Ta2Nb3Ge (Cmmm) | OFR2 (remark: doubtful: it includes the strain energy of another functional's geometry) | mixing enthalpy with respect to Cmmm Nb5Ge and Cmmm Ta5Ge -2.685 meV/atom